DFT results

When the (100) surface of HfO2 (Pca21) (5.3 Å film) is calculated with PW91, the ionisation energy is 7.31 eV.
We ran SCAN on monoclinic GaAlO3(001) surface (11.0 Å thick film) and found that its ionisation energy is 7.09 eV.
When wurtzite BeTe(11-20) surface (16.0 Å thick film) is calculated with r²SCAN, the ionisation energy is 5.47 eV.
We ran AM05 on the (001) surface of K2SnTe3 (Cmce) (13.3 Å film) and found that its ionisation energy is 5.03 eV.
We ran r²SCANh+D4 on a sheet of beta-InSe (P63/mmc) (1 layer) and found that its ionisation energy is 6.63 eV.
When LiAlH4(110) surface (P-43m) (11.3 Å thick film) is calculated with LDA, the ionisation energy is 7.11 eV.
When LaCu2InO4(010) surface (C2/m) (5.5 Å thick film) is calculated with PBE, the ionisation energy is 3.93 eV.
When an ultrathin sheet of AlSe (C2/m) (number of layers: 5) is calculated with rev-vdW-DF2, the ionisation energy is 5.09 eV.